Computed values

Within r2SCAN+rVV10, the reaction NH3(g) → NH2* + H* (dissociative adsorption) at the two atoms of the upper terrace's last dimer (bare Si and bare Si) on otherwise H-covered Si(001)-2×1 with rebonded SB steps (4.73 nm² cell) is found to have a N-Si internuclear distance across the new bond in the optimized product structure of 1.73 angstrom and a H-Si internuclear distance across the new bond in the optimized product structure of 1.50 angstrom.